{"compound": "ordered Ga₀.₅Al₀.₅As", "space_group": "P-3m1, No. 164", "system": "(11-20) surface, 7.5 Å slab", "method": "hybrid DFT (HSE06)", "calculated band gap [eV]": 0.0}
{"compound": "Zn₄Y₃Sr", "space_group": "P4/mmm, No. 123", "system": "neutral Sr vacancy (V_Sr), simulation box of 32 atoms", "method": "DFT (r2SCAN)", "remark": "doubtful: the result may have an error that comes from the set-up or the analysis", "mean outward shift of the defect site's first shell of neighbours [Å]": -0.106}
{"compound": "CoIrTiGe", "space_group": "I-4m2, No. 119", "system": "(100) surface, 9.6 Å slab", "method": "DFT (r2SCAN)", "surface energy [J/m2]": 2.3}
{"compound": "MoTaB", "space_group": "Cmcm, No. 63", "method": "DFT-PBEsol", "volume [Å³/atom]": 13}
{"compound": "CrSbSe", "space_group": "P213", "system": "(001) surface, 9.4 Å film", "method": "DFT (r2SCAN)", "largest spin moment on one atom [μB]": 3.292}
{"compound": "Ni₃Pt₂Fe₃Mn₂", "space_group": "P4mm, No. 99", "system": "(110) surface, 7.3 Å slab", "method": "DFT-PBEsol", "remark": "not the ground state", "work function [eV]": 4.8}
{"compound": "Pd₄PtMg", "space_group": "Cmmm, No. 65", "system": "(100) surface, 3.9 Å slab", "method": "r2SCAN+SOC", "work function [eV]": 4.7}
{"compound": "MgZnC2N4", "space_group": "I212121", "method": "PET-OMat-S (machine-learned potential)", "energy of formation [eV/atom]": -0.4}
{"compound": "stannite SnHgCu₂Se₄", "system": "Mn substituting for Cu (Mn_Cu), substitution level 1/8", "method": "DFT-PBEsol", "substitution energy [eV]": 0.3}
{"compound": "ordered Cd₀.₈Hg₀.₂Se₀.₂Te₀.₈", "space_group": "Cm, No. 8", "system": "(010) surface, 6.8 Å slab", "method": "hybrid DFT (HSE06)", "surface energy [J/m2]": 0.2}
{"compound": "Ni₂NpGe₂", "space_group": "I4/mmm, No. 139", "system": "(100) surface, 4.0 Å slab", "method": "SOGGA", "remark": "not the ground state", "density of states within about 0.2 eV of the Fermi level [states/eV per atom]": 1.830, "spin polarisation near the Fermi level [%]": 58.97, "largest spin moment on one atom [μB]": 3.779}
{"compound": "Cu₂LaF₆", "space_group": "C2/m, No. 12", "system": "(110) surface, 3.7 Å slab", "method": "DFT-PBEsol", "surface energy [J/m2]": 0.3}
{"compound": "Ni₃PdGeSi", "space_group": "P3m1, No. 156", "system": "(11-20) surface, 4.0 Å slab", "method": "DFT (r2SCAN)", "work function [eV]": 4.9}
{"compound": "AlCo₂Ta₂", "space_group": "P4/mbm, No. 127", "system": "(100) surface, 6.8 Å slab", "method": "SevenNet-0 (machine-learned potential)", "surface energy [J/m2]": 2.2}
{"compound": "ScTe₂", "space_group": "C2/m, No. 12", "system": "W substituting for Sc (W_Sc), substitution level 1/10", "method": "r2SCAN+SOC", "remark": "doubtful: it includes the strain energy of another functional's geometry", "substitution energy [eV]": 4.7}
{"compound": "BiGa₃", "space_group": "P6₃/mmc, No. 194", "system": "(10-10) surface, 17.1 Å slab", "method": "PET-OMAD-S (machine-learned potential)", "surface energy [J/m2]": 0.3}
{"compound": "AlFeRuTa", "space_group": "F-43m, No. 216", "system": "(110) surface, 17.0 Å slab", "method": "DFT (r2SCAN)", "remark": "doubtful: the cells may be in different spin or electronic states, so their differences needn't come from the stated change", "work function [eV]": 4.6}
{"compound": "ZnNiRh₄", "system": "(100)-oriented film, approximately 13 Å thick, indexed in the ordered unit cell, with Co on the outermost Ni sites", "method": "hybrid DFT (HSE06)", "remark": "doubtful", "work function [eV]": 4.8}
{"compound": "ordered Mg₀.₅Zn₀.₅Se", "space_group": "Pmn2₁, No. 31", "method": "hybrid DFT (HSE06)", "calculated widest gap near the Fermi level [eV]": 2.946, "calculated gap between filled and empty levels [eV]": 2.946}
{"compound": "Zn₃AgBa₂Sb₄", "space_group": "P-4m2, No. 115", "method": "hybrid DFT (HSE06)", "energy of formation [eV/atom]": -0.6}
{"compound": "Sb3GaSe6", "space_group": "Cmc21", "method": "HSE06+D3(BJ)", "calculated widest gap near the Fermi level [eV]": 0.932, "calculated gap between filled and empty levels [eV]": 0.932}
{"compound": "PtNbGe", "space_group": "P-6m2, No. 187", "method": "hybrid DFT (HSE06)", "density of states within about 0.4 eV of the Fermi level [states/eV per atom]": 0.502}
{"compound": "Mo2GaC MAX phase", "space_group": "P63/mmc", "system": "Cu substituting for Ga, 1 in 8", "method": "DFT (r2SCAN)", "lattice constant a [Å]": 3.045, "lattice constant c [Å]": 13.12, "mean distance from the doped site to its 12 nearest neighbours [Å]": 2.898, "change in volume per atom [%]": -0.532}
{"compound": "NiCo₃Fe", "space_group": "R3m, No. 160", "system": "Cr substituting for Fe (Cr_Fe), substitution level 1/7", "method": "DFT-PBEsol", "remark": "doubtful", "density of states within about 0.4 eV of the Fermi level [states/eV per atom]": 1.207, "spin polarisation near the Fermi level [%]": -42.30, "net spin moment of the cell [μB]": 47.77, "largest spin moment on one atom [μB]": 2.184}